At the r2SCAN+SOC level, Ag5AuSn2 (#38) (remark: doubtful: it includes the strain energy of another functional's geometry) shows an energy of mixing ΔE_mix (reference states: Au3Sn and Ag3Sn, both in space group Cmcm) of -6.026 meV per atom.
At the AM05 level, AgAu2Sn (#36) (remark: doubtful: it includes the strain energy of another functional's geometry) shows an energy of mixing ΔE_mix (reference states: Au3Sn and Ag3Sn, both in space group Cmcm) of -22.34 meV per atom.